Relaxed structures from a DFT study of the reaction SiH2Cl2(g) → SiHCl2* + H* (dissociative adsorption; SiHCl2 goes to the Sn atom and H to the Ge atom) at the two atoms of one dimer (bare Ge and bare Sn) on otherwise H-covered Ge(001)-2×1

They can include metastable forms and reference structures, such as a clean host or a free molecule. Learned potentials proposed many of the starting structures, and made any amorphous part.

A slab (Cl2Ge111H48SiSn), relaxed in r2SCAN+rVV10 with the first 64 atoms held:
163
Lattice="16.001 0 0 0 16.001 0 0 0 27.5" pbc="T T F"
H 2 0.829 6
H 6 0.829 6
H 10.001 0.829 6
H 14.001 0.829 6
H 2 3.171 6
H 6 3.171 6
H 10.001 3.171 6
H 14.001 3.171 6
H 2 4.829 6
H 6 4.829 6
H 10.001 4.829 6
H 14.001 4.829 6
H 2 7.171 6
H 6 7.171 6
H 10.001 7.171 6
H 14.001 7.171 6
H 2 8.83 6
H 6 8.83 6
H 10.001 8.83 6
H 14.001 8.83 6
H 2 11.172 6
H 6 11.172 6
H 10.001 11.172 6
H 14.001 11.172 6
H 2 12.83 6
H 6 12.83 6
H 10.001 12.83 6
H 14.001 12.83 6
H 2 15.172 6
H 6 15.172 6
H 10.001 15.172 6
H 14.001 15.172 6
Ge 2 2 7
Ge 6 2 7
Ge 10.001 2 7
Ge 14.001 2 7
Ge 2 6 7
Ge 6 6 7
Ge 10.001 6 7
Ge 14.001 6 7
Ge 2 10.001 7
Ge 6 10.001 7
Ge 10.001 10.001 7
Ge 14.001 10.001 7
Ge 2 14.001 7
Ge 6 14.001 7
Ge 10.001 14.001 7
Ge 14.001 14.001 7
Ge 0 2 8.414
Ge 4 2 8.414
Ge 8.001 2 8.414
Ge 12.001 2 8.414
Ge 0 6 8.414
Ge 4 6 8.414
Ge 8.001 6 8.414
Ge 12.001 6 8.414
Ge 0 10.001 8.414
Ge 4 10.001 8.414
Ge 8.001 10.001 8.414
Ge 12.001 10.001 8.414
Ge 0 14.001 8.414
Ge 4 14.001 8.414
Ge 8.001 14.001 8.414
Ge 12.001 14.001 8.414
Ge 4.033 0 9.823
Ge 7.967 0 9.82
Ge 12.035 0 9.82
Ge 15.973 0 9.818
Ge 4.029 3.999 9.82
Ge 7.97 4.003 9.828
Ge 12.027 4.002 9.825
Ge 15.968 3.999 9.818
Ge 4.029 8 9.822
Ge 7.975 8.001 9.826
Ge 12.04 8 9.824
Ge 15.966 8.001 9.823
Ge 4.029 12.002 9.82
Ge 7.97 11.998 9.828
Ge 12.027 11.998 9.826
Ge 15.968 12.003 9.818
Ge 2.001 0 11.148
Ge 10 0 11.139
Ge 1.998 3.999 11.146
Ge 1.999 8.001 11.148
Ge 1.998 12.002 11.146
Ge 9.997 4.01 11.167
Ge 10.008 8 11.154
Ge 9.997 11.991 11.167
Ge 6.001 0 11.323
Ge 14.007 0 11.312
Ge 5.996 3.996 11.319
Ge 14.001 3.998 11.311
Ge 6.002 8 11.317
Ge 14.005 8 11.328
Ge 5.996 12.005 11.319
Ge 14.002 12.003 11.311
Ge 1.999 2 12.511
Ge 10.004 1.995 12.508
Ge 1.998 5.998 12.509
Ge 10.045 6.022 12.547
Ge 1.998 10.003 12.509
Ge 10.046 9.979 12.548
Ge 1.999 14.001 12.511
Ge 10.004 14.006 12.508
Ge 6.001 2 12.787
Ge 14.003 1.997 12.77
Ge 5.98 6.001 12.777
Ge 13.985 5.985 12.775
Ge 5.98 10 12.777
Ge 13.986 10.016 12.774
Ge 6.001 14.001 12.787
Ge 14.003 14.004 12.77
Ge 0.102 5.992 14.049
Ge 0.102 10.009 14.049
Ge 0.115 2 14.067
Ge 3.88 2 14.073
Ge 8.124 1.997 14.07
Ge 11.89 1.988 14.06
Ge 3.87 6.002 14.083
Ge 8.092 5.967 14.082
Ge 11.919 6.059 14.13
Ge 11.92 9.942 14.13
Ge 3.87 9.999 14.083
Ge 8.091 10.034 14.082
Ge 0.115 14.002 14.067
Ge 3.88 14.001 14.073
Ge 8.124 14.004 14.07
Ge 11.89 14.013 14.06
Ge 9.017 8 15.068
Ge 0.748 0 15.328
Ge 3.243 0 15.333
Ge 8.763 0 15.335
Ge 11.259 0 15.327
Ge 0.741 4.003 15.325
Ge 3.237 3.997 15.335
Ge 8.805 3.983 15.333
Ge 11.3 4.001 15.297
Ge 0.71 8.001 15.3
Ge 3.195 8 15.326
Ge 0.742 11.998 15.325
Ge 3.237 12.004 15.335
Ge 8.805 12.017 15.333
Ge 11.301 12.001 15.297
Sn 11.604 8.001 15.981
H 0.18 8 16.745
H 0.213 -0.001 16.771
H 3.779 0.001 16.775
H 8.227 0 16.778
H 11.796 0.001 16.769
H 0.205 4.004 16.767
H 3.768 3.994 16.78
H 8.259 3.993 16.772
H 11.798 3.966 16.755
H 3.66 8.001 16.788
H 0.205 11.996 16.767
H 3.768 12.008 16.78
H 8.26 12.007 16.772
H 11.798 12.036 16.755
H 8.247 8.001 17.017
Cl 6.012 6.313 17.575
Cl 6.011 9.689 17.575
Si 7.072 8.001 17.955
H 7.531 8.001 19.353

A slab (Cl2Ge111H48SiSn), relaxed in r2SCAN+rVV10 with the first 64 atoms held:
163
Lattice="16.001 0 0 0 16.001 0 0 0 27.5" pbc="T T F"
H 2 0.829 6
H 6 0.829 6
H 10.001 0.829 6
H 14.001 0.829 6
H 2 3.171 6
H 6 3.171 6
H 10.001 3.171 6
H 14.001 3.171 6
H 2 4.829 6
H 6 4.829 6
H 10.001 4.829 6
H 14.001 4.829 6
H 2 7.171 6
H 6 7.171 6
H 10.001 7.171 6
H 14.001 7.171 6
H 2 8.83 6
H 6 8.83 6
H 10.001 8.83 6
H 14.001 8.83 6
H 2 11.172 6
H 6 11.172 6
H 10.001 11.172 6
H 14.001 11.172 6
H 2 12.83 6
H 6 12.83 6
H 10.001 12.83 6
H 14.001 12.83 6
H 2 15.172 6
H 6 15.172 6
H 10.001 15.172 6
H 14.001 15.172 6
Ge 2 2 7
Ge 6 2 7
Ge 10.001 2 7
Ge 14.001 2 7
Ge 2 6 7
Ge 6 6 7
Ge 10.001 6 7
Ge 14.001 6 7
Ge 2 10.001 7
Ge 6 10.001 7
Ge 10.001 10.001 7
Ge 14.001 10.001 7
Ge 2 14.001 7
Ge 6 14.001 7
Ge 10.001 14.001 7
Ge 14.001 14.001 7
Ge 0 2 8.414
Ge 4 2 8.414
Ge 8.001 2 8.414
Ge 12.001 2 8.414
Ge 0 6 8.414
Ge 4 6 8.414
Ge 8.001 6 8.414
Ge 12.001 6 8.414
Ge 0 10.001 8.414
Ge 4 10.001 8.414
Ge 8.001 10.001 8.414
Ge 12.001 10.001 8.414
Ge 0 14.001 8.414
Ge 4 14.001 8.414
Ge 8.001 14.001 8.414
Ge 12.001 14.001 8.414
Ge 4.03 0 9.822
Ge 7.968 0 9.819
Ge 12.036 0.001 9.819
Ge 15.971 0 9.819
Ge 4.027 3.998 9.818
Ge 7.974 4.002 9.826
Ge 12.033 4.001 9.824
Ge 15.966 4 9.821
Ge 4.027 8.001 9.82
Ge 7.977 8.001 9.824
Ge 12.041 8.002 9.825
Ge 15.963 8.001 9.825
Ge 4.025 12.002 9.819
Ge 7.973 11.997 9.827
Ge 12.025 11.996 9.83
Ge 15.963 12.001 9.822
Ge 2 0 11.149
Ge 10.001 0.001 11.137
Ge 1.998 4 11.146
Ge 1.997 8 11.147
Ge 1.995 12.002 11.146
Ge 10.005 4.004 11.159
Ge 10.009 7.999 11.152
Ge 9.995 11.982 11.175
Ge 5.999 0.003 11.317
Ge 14.006 0.001 11.316
Ge 5.996 3.993 11.309
Ge 14.001 4.005 11.322
Ge 6 8.002 11.309
Ge 14.003 8 11.337
Ge 5.994 12.01 11.31
Ge 13.999 11.996 11.323
Ge 1.998 2.001 12.511
Ge 10.003 1.995 12.507
Ge 1.999 6 12.51
Ge 10.057 6.015 12.531
Ge 1.993 10.002 12.509
Ge 1.998 14 12.511
Ge 10.006 14.007 12.502
Ge 10.042 9.967 12.563
Ge 6 2.001 12.782
Ge 14 1.999 12.776
Ge 5.982 5.997 12.757
Ge 13.982 5.993 12.796
Ge 5.977 10.006 12.762
Ge 13.979 10.007 12.798
Ge 5.996 14.004 12.778
Ge 14.001 14.004 12.774
Ge 8.101 5.967 14.029
Ge 0.116 2.002 14.07
Ge 3.881 2 14.069
Ge 8.12 2.004 14.066
Ge 11.884 1.992 14.064
Ge 0.112 5.999 14.063
Ge 3.881 5.997 14.071
Ge 11.903 6.069 14.147
Ge 0.109 10.002 14.065
Ge 3.873 10.003 14.07
Ge 8.073 10.033 14.083
Ge 0.115 14.001 14.07
Ge 3.881 14.002 14.071
Ge 8.12 14.016 14.052
Ge 11.886 14.015 14.061
Ge 11.904 9.929 14.161
Ge 8.954 7.989 15.092
Ge 0.751 0.001 15.33
Ge 3.246 0.001 15.331
Ge 8.757 0.005 15.329
Ge 11.252 0.002 15.327
Ge 0.752 4.003 15.33
Ge 3.247 3.998 15.333
Ge 8.787 4 15.321
Ge 11.283 4.003 15.303
Ge 0.745 8 15.323
Ge 3.24 7.999 15.324
Ge 0.748 11.999 15.33
Ge 3.243 12.003 15.333
Ge 8.792 12.032 15.313
Ge 11.288 12.004 15.302
Sn 11.542 7.994 16.026
H 5.951 10.041 16.55
H 8.232 12.05 16.748
H 0.218 0 16.773
H 3.784 0.001 16.773
H 11.785 0 16.77
H 0.218 4.001 16.773
H 3.788 4.002 16.773
H 8.218 4.031 16.751
H 11.776 3.963 16.762
H 0.224 8.001 16.771
H 3.769 8 16.769
H 0.216 12 16.774
H 3.784 11.997 16.775
H 11.77 12.05 16.765
H 8.214 15.997 16.769
Cl 7.058 7.506 17.356
Si 6.521 9.459 17.777
H 7.736 10.136 18.255
Cl 5.119 9.458 19.248

A slab (Cl2Ge111H48SiSn), relaxed in r2SCAN+rVV10 with the first 64 atoms held:
163
Lattice="16.001 0 0 0 16.001 0 0 0 27.5" pbc="T T F"
H 2 0.829 6
H 6 0.829 6
H 10.001 0.829 6
H 14.001 0.829 6
H 2 3.171 6
H 6 3.171 6
H 10.001 3.171 6
H 14.001 3.171 6
H 2 4.829 6
H 6 4.829 6
H 10.001 4.829 6
H 14.001 4.829 6
H 2 7.171 6
H 6 7.171 6
H 10.001 7.171 6
H 14.001 7.171 6
H 2 8.83 6
H 6 8.83 6
H 10.001 8.83 6
H 14.001 8.83 6
H 2 11.172 6
H 6 11.172 6
H 10.001 11.172 6
H 14.001 11.172 6
H 2 12.83 6
H 6 12.83 6
H 10.001 12.83 6
H 14.001 12.83 6
H 2 15.172 6
H 6 15.172 6
H 10.001 15.172 6
H 14.001 15.172 6
Ge 2 2 7
Ge 6 2 7
Ge 10.001 2 7
Ge 14.001 2 7
Ge 2 6 7
Ge 6 6 7
Ge 10.001 6 7
Ge 14.001 6 7
Ge 2 10.001 7
Ge 6 10.001 7
Ge 10.001 10.001 7
Ge 14.001 10.001 7
Ge 2 14.001 7
Ge 6 14.001 7
Ge 10.001 14.001 7
Ge 14.001 14.001 7
Ge 0 2 8.414
Ge 4 2 8.414
Ge 8.001 2 8.414
Ge 12.001 2 8.414
Ge 0 6 8.414
Ge 4 6 8.414
Ge 8.001 6 8.414
Ge 12.001 6 8.414
Ge 0 10.001 8.414
Ge 4 10.001 8.414
Ge 8.001 10.001 8.414
Ge 12.001 10.001 8.414
Ge 0 14.001 8.414
Ge 4 14.001 8.414
Ge 8.001 14.001 8.414
Ge 12.001 14.001 8.414
Ge 4.031 -0.001 9.822
Ge 7.967 0 9.819
Ge 12.036 -0.001 9.818
Ge 15.971 -0.001 9.818
Ge 4.025 3.999 9.82
Ge 7.97 4.004 9.828
Ge 12.024 4.006 9.832
Ge 15.965 4 9.822
Ge 4.029 7.999 9.821
Ge 7.975 7.999 9.825
Ge 12.042 7.998 9.825
Ge 15.966 8 9.825
Ge 4.027 12.002 9.818
Ge 7.973 11.999 9.825
Ge 12.034 12 9.823
Ge 15.968 12.002 9.82
Ge 10.001 0 11.136
Ge 1.996 4 11.149
Ge 1.999 7.998 11.15
Ge 1.998 12 11.147
Ge 1.999 15.998 11.146
Ge 9.991 4.019 11.177
Ge 10.009 8 11.153
Ge 10.005 11.999 11.158
Ge 5.994 3.993 11.315
Ge 13.999 4.004 11.321
Ge 6.001 7.995 11.314
Ge 14.005 8 11.333
Ge 5.996 12.008 11.309
Ge 14.004 11.998 11.319
Ge 6 15.999 11.319
Ge 14.006 15.998 11.312
Ge 1.996 1.997 12.508
Ge 10.005 1.994 12.503
Ge 1.999 5.999 12.516
Ge 2.001 10 12.51
Ge 10.059 9.988 12.529
Ge 1.999 13.999 12.511
Ge 10.004 14.008 12.507
Ge 10.037 6.034 12.569
Ge 5.997 1.997 12.781
Ge 14.001 1.994 12.769
Ge 5.978 5.993 12.776
Ge 13.984 5.994 12.792
Ge 5.981 10.003 12.758
Ge 13.99 10.009 12.789
Ge 6 14 12.782
Ge 14.002 14.002 12.774
Ge 8.101 10.036 14.032
Ge 0.112 1.995 14.064
Ge 3.877 1.995 14.067
Ge 8.122 1.986 14.057
Ge 11.889 1.984 14.059
Ge 0.109 6.001 14.063
Ge 3.874 5.996 14.088
Ge 8.071 5.963 14.107
Ge 11.913 9.939 14.139
Ge 0.115 10.001 14.062
Ge 3.88 10 14.072
Ge 0.116 13.999 14.069
Ge 3.881 14 14.07
Ge 8.122 13.999 14.066
Ge 11.887 14.011 14.062
Ge 11.912 6.067 14.152
Ge 8.982 8.015 15.069
Ge 0.736 3.999 15.322
Ge 3.227 3.987 15.33
Ge 8.805 3.963 15.326
Ge 11.298 3.995 15.3
Ge 0.745 8.001 15.325
Ge 3.241 8.004 15.336
Ge 0.751 11.997 15.329
Ge 3.247 12.001 15.332
Ge 8.794 12.004 15.319
Ge 11.29 12 15.301
Ge 0.749 15.999 15.329
Ge 3.244 15.999 15.331
Ge 8.759 15.996 15.331
Ge 11.255 15.999 15.327
Sn 11.564 8.009 16.005
H 0.214 -0.001 16.772
H 3.782 0.002 16.773
H 8.219 0.001 16.772
H 11.79 0.001 16.77
H 8.267 3.929 16.766
H 0.205 3.994 16.766
H 3.738 3.961 16.781
H 11.785 3.955 16.761
H 0.211 8.002 16.768
H 3.769 8.019 16.781
H 0.218 11.997 16.772
H 3.786 11.999 16.773
H 8.228 11.974 16.751
H 11.782 12.037 16.76
Cl 7.446 8.674 17.577
Cl 5.924 5.714 17.668
H 8.762 6.16 17.987
Si 7.492 6.783 18.398
H 7.346 6.932 19.854

A slab (Cl2Ge111H48SiSn), relaxed in r2SCAN+rVV10 with the first 64 atoms held:
163
Lattice="16.001 0 0 0 16.001 0 0 0 27.5" pbc="T T F"
H 2 0.829 6
H 6 0.829 6
H 10.001 0.829 6
H 14.001 0.829 6
H 2 3.171 6
H 6 3.171 6
H 10.001 3.171 6
H 14.001 3.171 6
H 2 4.829 6
H 6 4.829 6
H 10.001 4.829 6
H 14.001 4.829 6
H 2 7.171 6
H 6 7.171 6
H 10.001 7.171 6
H 14.001 7.171 6
H 2 8.83 6
H 6 8.83 6
H 10.001 8.83 6
H 14.001 8.83 6
H 2 11.172 6
H 6 11.172 6
H 10.001 11.172 6
H 14.001 11.172 6
H 2 12.83 6
H 6 12.83 6
H 10.001 12.83 6
H 14.001 12.83 6
H 2 15.172 6
H 6 15.172 6
H 10.001 15.172 6
H 14.001 15.172 6
Ge 2 2 7
Ge 6 2 7
Ge 10.001 2 7
Ge 14.001 2 7
Ge 2 6 7
Ge 6 6 7
Ge 10.001 6 7
Ge 14.001 6 7
Ge 2 10.001 7
Ge 6 10.001 7
Ge 10.001 10.001 7
Ge 14.001 10.001 7
Ge 2 14.001 7
Ge 6 14.001 7
Ge 10.001 14.001 7
Ge 14.001 14.001 7
Ge 0 2 8.414
Ge 4 2 8.414
Ge 8.001 2 8.414
Ge 12.001 2 8.414
Ge 0 6 8.414
Ge 4 6 8.414
Ge 8.001 6 8.414
Ge 12.001 6 8.414
Ge 0 10.001 8.414
Ge 4 10.001 8.414
Ge 8.001 10.001 8.414
Ge 12.001 10.001 8.414
Ge 0 14.001 8.414
Ge 4 14.001 8.414
Ge 8.001 14.001 8.414
Ge 12.001 14.001 8.414
Ge 4.03 0 9.822
Ge 7.964 0 9.819
Ge 12.033 0 9.82
Ge 15.972 0 9.821
Ge 4.029 3.999 9.821
Ge 7.968 4.002 9.825
Ge 12.028 4 9.823
Ge 15.973 3.999 9.819
Ge 4.033 8 9.824
Ge 7.972 8.001 9.83
Ge 12.032 8 9.824
Ge 15.97 8.001 9.826
Ge 4.029 12.002 9.821
Ge 7.968 12 9.825
Ge 12.028 12 9.823
Ge 15.973 12.002 9.819
Ge 9.997 0 11.138
Ge 2 0 11.151
Ge 2.001 4 11.15
Ge 9.998 4.006 11.156
Ge 2.002 8 11.153
Ge 10.007 8.001 11.162
Ge 2.001 12 11.15
Ge 9.998 11.994 11.156
Ge 5.997 0 11.32
Ge 14.004 0 11.315
Ge 5.995 3.999 11.319
Ge 14.003 3.992 11.309
Ge 6 8.001 11.327
Ge 13.998 8 11.325
Ge 5.995 12.002 11.319
Ge 14.003 12.009 11.309
Ge 2 2 12.513
Ge 9.998 1.996 12.504
Ge 2.005 5.999 12.515
Ge 10.008 6.004 12.534
Ge 2.005 10.002 12.516
Ge 10.008 9.996 12.534
Ge 2 14 12.513
Ge 9.997 14.005 12.504
Ge 5.996 2 12.782
Ge 14.004 1.996 12.778
Ge 5.988 5.994 12.785
Ge 14.011 5.984 12.77
Ge 5.988 10.007 12.786
Ge 14.011 10.016 12.77
Ge 5.996 14.001 12.782
Ge 14.004 14.005 12.777
Ge 0.118 1.999 14.072
Ge 3.88 2.001 14.075
Ge 8.117 1.997 14.064
Ge 11.882 1.975 14.058
Ge 11.911 5.926 14.073
Ge 0.116 5.994 14.065
Ge 3.878 6.003 14.089
Ge 8.105 5.987 14.072
Ge 0.116 10.007 14.065
Ge 3.878 9.997 14.09
Ge 8.106 10.014 14.073
Ge 11.911 10.075 14.073
Ge 0.117 14.001 14.072
Ge 3.88 13.999 14.075
Ge 8.117 14.005 14.065
Ge 11.882 14.026 14.057
Ge 0.751 0 15.333
Ge 3.246 -0.001 15.335
Ge 8.749 0 15.33
Ge 11.243 0 15.33
Ge 11.249 3.949 15.327
Ge 0.75 3.999 15.334
Ge 3.246 3.998 15.342
Ge 8.755 3.987 15.335
Ge 0.729 8 15.318
Ge 3.219 8 15.343
Ge 0.749 12.002 15.335
Ge 3.246 12.002 15.343
Ge 8.756 12.014 15.335
Ge 11.25 12.052 15.327
Ge 8.611 8 15.374
Sn 11.282 8 15.533
H 0.214 -0.001 16.775
H 3.781 0 16.777
H 8.212 0 16.772
H 11.787 0 16.768
H 0.207 4 16.774
H 3.776 3.992 16.785
H 8.235 3.965 16.78
H 11.791 3.962 16.767
H 0.188 7.999 16.758
H 3.698 7.999 16.798
H 0.206 12 16.774
H 3.776 12.011 16.786
H 8.237 12.034 16.781
H 11.794 12.046 16.766
H 11.857 7.999 17.155
Si 7.405 7.999 17.418
Cl 6.197 6.33 17.497
Cl 6.198 9.669 17.497
H 8.203 7.998 18.663

A slab (Cl2Ge111H48SiSn), relaxed in r2SCAN+rVV10 with the first 64 atoms held:
163
Lattice="16.001 0 0 0 16.001 0 0 0 27.5" pbc="T T F"
H 2 0.829 6
H 6 0.829 6
H 10.001 0.829 6
H 14.001 0.829 6
H 2 3.171 6
H 6 3.171 6
H 10.001 3.171 6
H 14.001 3.171 6
H 2 4.829 6
H 6 4.829 6
H 10.001 4.829 6
H 14.001 4.829 6
H 2 7.171 6
H 6 7.171 6
H 10.001 7.171 6
H 14.001 7.171 6
H 2 8.83 6
H 6 8.83 6
H 10.001 8.83 6
H 14.001 8.83 6
H 2 11.172 6
H 6 11.172 6
H 10.001 11.172 6
H 14.001 11.172 6
H 2 12.83 6
H 6 12.83 6
H 10.001 12.83 6
H 14.001 12.83 6
H 2 15.172 6
H 6 15.172 6
H 10.001 15.172 6
H 14.001 15.172 6
Ge 2 2 7
Ge 6 2 7
Ge 10.001 2 7
Ge 14.001 2 7
Ge 2 6 7
Ge 6 6 7
Ge 10.001 6 7
Ge 14.001 6 7
Ge 2 10.001 7
Ge 6 10.001 7
Ge 10.001 10.001 7
Ge 14.001 10.001 7
Ge 2 14.001 7
Ge 6 14.001 7
Ge 10.001 14.001 7
Ge 14.001 14.001 7
Ge 0 2 8.414
Ge 4 2 8.414
Ge 8.001 2 8.414
Ge 12.001 2 8.414
Ge 0 6 8.414
Ge 4 6 8.414
Ge 8.001 6 8.414
Ge 12.001 6 8.414
Ge 0 10.001 8.414
Ge 4 10.001 8.414
Ge 8.001 10.001 8.414
Ge 12.001 10.001 8.414
Ge 0 14.001 8.414
Ge 4 14.001 8.414
Ge 8.001 14.001 8.414
Ge 12.001 14.001 8.414
Ge 4.03 0 9.822
Ge 7.965 0 9.819
Ge 12.032 0 9.822
Ge 15.97 0 9.822
Ge 4.029 3.999 9.819
Ge 7.971 4.001 9.823
Ge 12.032 3.999 9.821
Ge 15.973 3.999 9.82
Ge 4.032 8.001 9.822
Ge 7.974 8.001 9.828
Ge 12.034 8.002 9.824
Ge 15.968 8.001 9.826
Ge 4.028 12.002 9.82
Ge 7.969 12 9.824
Ge 12.028 12 9.825
Ge 15.971 12.002 9.82
Ge 1.999 0 11.15
Ge 9.996 0 11.141
Ge 2.001 4 11.149
Ge 2 12.001 11.15
Ge 10.003 4.002 11.151
Ge 2.001 8.001 11.15
Ge 10.008 8.003 11.16
Ge 9.997 11.992 11.159
Ge 5.997 0 11.318
Ge 14.002 0 11.319
Ge 5.996 3.996 11.312
Ge 14.005 3.993 11.313
Ge 6 8.003 11.321
Ge 13.998 8.001 11.328
Ge 5.995 12.005 11.315
Ge 14.003 12.007 11.314
Ge 1.999 2 12.513
Ge 9.996 1.997 12.508
Ge 2.005 6 12.512
Ge 10.022 6.001 12.521
Ge 2.002 10.001 12.514
Ge 10.004 9.995 12.539
Ge 1.999 14 12.513
Ge 9.996 14.004 12.505
Ge 5.997 1.999 12.778
Ge 14.001 1.998 12.783
Ge 5.993 5.993 12.769
Ge 14.013 5.986 12.777
Ge 5.988 10.009 12.777
Ge 14.009 10.014 12.779
Ge 5.996 14.002 12.78
Ge 14.001 14.004 12.781
Ge 8.115 5.994 14.041
Ge 0.118 2 14.074
Ge 3.882 1.999 14.071
Ge 8.113 2.001 14.068
Ge 11.878 1.978 14.065
Ge 11.91 5.93 14.079
Ge 0.124 5.996 14.07
Ge 3.885 5.999 14.075
Ge 0.12 10.005 14.072
Ge 3.88 10.002 14.078
Ge 8.096 10.015 14.074
Ge 11.905 10.069 14.082
Ge 0.118 14.001 14.073
Ge 3.881 13.999 14.073
Ge 8.114 14.005 14.064
Ge 11.878 14.023 14.062
Ge 0.753 0 15.334
Ge 3.248 -0.001 15.333
Ge 8.745 0.001 15.331
Ge 11.239 -0.001 15.332
Ge 0.757 3.999 15.336
Ge 3.253 3.999 15.335
Ge 8.745 4.002 15.327
Ge 11.241 3.954 15.334
Ge 0.748 8 15.328
Ge 3.244 7.999 15.335
Ge 0.755 12.003 15.336
Ge 3.251 12.002 15.34
Ge 8.747 12.014 15.339
Ge 11.242 12.049 15.332
Ge 8.603 7.997 15.363
Sn 11.269 7.998 15.546
H 0.217 -0.001 16.776
H 3.785 0.001 16.775
H 8.207 -0.001 16.772
H 11.781 -0.001 16.772
H 0.219 4.001 16.777
H 3.792 4 16.775
H 8.203 4.011 16.768
H 11.778 3.966 16.775
H 0.213 7.997 16.77
H 3.763 7.997 16.782
H 0.214 12.001 16.776
H 3.787 12.004 16.781
H 8.22 12.037 16.781
H 11.782 12.041 16.773
H 6.247 6.785 17.199
H 11.846 7.998 17.165
Si 7.35 7.762 17.355
Cl 6.476 9.544 17.899
Cl 8.53 7.081 18.893

A slab (Cl2Ge111H48SiSn), relaxed in r2SCAN+rVV10 with the first 64 atoms held:
163
Lattice="16.001 0 0 0 16.001 0 0 0 27.5" pbc="T T F"
H 2 0.829 6
H 6 0.829 6
H 10.001 0.829 6
H 14.001 0.829 6
H 2 3.171 6
H 6 3.171 6
H 10.001 3.171 6
H 14.001 3.171 6
H 2 4.829 6
H 6 4.829 6
H 10.001 4.829 6
H 14.001 4.829 6
H 2 7.171 6
H 6 7.171 6
H 10.001 7.171 6
H 14.001 7.171 6
H 2 8.83 6
H 6 8.83 6
H 10.001 8.83 6
H 14.001 8.83 6
H 2 11.172 6
H 6 11.172 6
H 10.001 11.172 6
H 14.001 11.172 6
H 2 12.83 6
H 6 12.83 6
H 10.001 12.83 6
H 14.001 12.83 6
H 2 15.172 6
H 6 15.172 6
H 10.001 15.172 6
H 14.001 15.172 6
Ge 2 2 7
Ge 6 2 7
Ge 10.001 2 7
Ge 14.001 2 7
Ge 2 6 7
Ge 6 6 7
Ge 10.001 6 7
Ge 14.001 6 7
Ge 2 10.001 7
Ge 6 10.001 7
Ge 10.001 10.001 7
Ge 14.001 10.001 7
Ge 2 14.001 7
Ge 6 14.001 7
Ge 10.001 14.001 7
Ge 14.001 14.001 7
Ge 0 2 8.414
Ge 4 2 8.414
Ge 8.001 2 8.414
Ge 12.001 2 8.414
Ge 0 6 8.414
Ge 4 6 8.414
Ge 8.001 6 8.414
Ge 12.001 6 8.414
Ge 0 10.001 8.414
Ge 4 10.001 8.414
Ge 8.001 10.001 8.414
Ge 12.001 10.001 8.414
Ge 0 14.001 8.414
Ge 4 14.001 8.414
Ge 8.001 14.001 8.414
Ge 12.001 14.001 8.414
Ge 4.029 0 9.822
Ge 7.964 0 9.818
Ge 12.032 0 9.821
Ge 15.97 0 9.821
Ge 4.029 3.999 9.821
Ge 7.97 4 9.821
Ge 12.029 4.001 9.826
Ge 15.973 3.998 9.819
Ge 4.032 8 9.824
Ge 7.974 8.001 9.828
Ge 12.034 8 9.825
Ge 15.969 8.001 9.826
Ge 4.029 12.001 9.821
Ge 7.969 12.001 9.821
Ge 12.029 11.999 9.826
Ge 15.973 12.003 9.818
Ge 9.996 0 11.14
Ge 1.999 4 11.15
Ge 1.999 0 11.15
Ge 9.996 4.006 11.156
Ge 2 8 11.153
Ge 10.007 8.001 11.16
Ge 1.999 12 11.15
Ge 9.996 11.995 11.155
Ge 5.997 0 11.317
Ge 14.003 0 11.318
Ge 5.998 3.996 11.314
Ge 14.007 3.995 11.313
Ge 6.002 8.001 11.322
Ge 14 8 11.328
Ge 5.998 12.005 11.314
Ge 14.007 12.006 11.313
Ge 1.998 2 12.513
Ge 9.996 1.996 12.505
Ge 1.999 5.999 12.515
Ge 10.004 6.005 12.532
Ge 1.998 10.001 12.516
Ge 10.004 9.997 12.531
Ge 1.998 14 12.513
Ge 9.995 14.005 12.505
Ge 5.996 1.999 12.779
Ge 14.003 1.997 12.781
Ge 5.997 5.992 12.775
Ge 14.019 5.987 12.778
Ge 5.997 10.009 12.775
Ge 14.019 10.014 12.778
Ge 5.996 14.002 12.779
Ge 14.002 14.003 12.78
Ge 0.118 2.001 14.075
Ge 3.881 1.999 14.071
Ge 8.114 1.996 14.065
Ge 11.879 1.978 14.06
Ge 11.911 5.926 14.064
Ge 0.123 6.001 14.085
Ge 3.885 5.996 14.068
Ge 8.106 5.992 14.078
Ge 0.123 10 14.086
Ge 3.885 10.004 14.068
Ge 8.106 10.009 14.077
Ge 11.911 10.075 14.062
Ge 0.117 14 14.075
Ge 3.881 14 14.071
Ge 8.114 14.005 14.065
Ge 11.879 14.022 14.06
Ge 0.752 0 15.334
Ge 3.247 0 15.332
Ge 8.749 0 15.331
Ge 11.243 0 15.33
Ge 0.753 3.998 15.341
Ge 3.249 3.999 15.334
Ge 8.753 3.99 15.332
Ge 11.247 3.954 15.329
Ge 0.768 8 15.342
Ge 3.26 8 15.324
Ge 0.754 12.003 15.341
Ge 3.249 12.001 15.334
Ge 8.752 12.012 15.332
Ge 11.247 12.047 15.329
Ge 8.6 8.001 15.389
Sn 11.27 8.001 15.516
H 0.217 -0.001 16.776
H 3.785 0 16.774
H 8.21 0 16.772
H 11.786 0 16.768
H 0.221 3.994 16.784
H 3.79 3.999 16.774
H 8.22 3.984 16.776
H 11.779 3.957 16.771
H 0.268 7.997 16.792
H 3.8 8 16.764
H 7.936 8 16.776
H 0.221 12.007 16.784
H 3.791 12.002 16.774
H 8.22 12.016 16.775
H 11.778 12.045 16.77
Si 12.573 8.015 17.74
Cl 13.771 6.337 17.795
Cl 13.792 9.678 17.756
H 11.81 8.035 19.007
